Simulation summary

Task: estimate the MS0 result for Se$_{\mathrm{S}}$ in a sheet of ZrS$_2$ (zirconium(IV) sulfide) (3.12% Se) (remark: doubtful: the result may have an error that comes from the set-up or the analysis).
Answer: CBM depth below vacuum 5.11 eV

Task: estimate the PBEsol result for a (100) film of PtSiS (about 9 Å thick).
Answer: CBM depth below vacuum 4.79 eV

Task: estimate the r2SCAN result for the (101) surface of I$_4$SeTl$_2$ (I4/mmm) (5.9 Å film).
Answer: CBM depth below vacuum 3.93 eV

Q: What does LDA give for a 2D slab of HgSe$_2$Te (C2/m) (1 layer)?
A: The CBM depth below vacuum is 4.13 eV.

Task: estimate the HISS result for the (110) surface of BaScAgS2Se (Cmcm) (7.7 Å film).
Answer: CBM depth below vacuum 2.10 eV

Task: estimate the HSE06 result for a 2D slab of Cl$_6$Cu$_2$Mo.
Answer: CBM depth below vacuum 6.08 eV

Task: estimate the PBEsol result for the (100) surface of CaHfS3 (Pnma) (13.9 Å film).
Answer: CBM depth below vacuum 4.35 eV

Task: estimate the r2SCAN result for the (100) surface of AgNiO$_2$ (silver nickelate) (C2/m) (10.4 Å film).
Answer: CBM depth below vacuum 5.19 eV

Q: What does r2SCAN+SOC give for the (110) surface of chalcopyrite zinc tin nitride (I$\bar{4}$2d) (5.0 Å film)?
A: The CBM depth below vacuum is 4.72 eV.

Q: What does r2SCAN+D3(BJ) give for a 2D slab of GeO$_6$Pd$_2$ (C2/m) (2 layers)?
A: The CBM depth below vacuum is 6.49 eV.

Q: What does r2SCAN+D3(BJ)-ATM give for the (010) surface of In2B2PAs3 (Cm) (5.6 Å film)?
A: The CBM depth below vacuum is 4.86 eV.

Q: What does rev-vdW-DF2 give for a sheet of Sn2PtS6 (C2/m) (1 layer)?
A: The CBM depth below vacuum is 5.06 eV.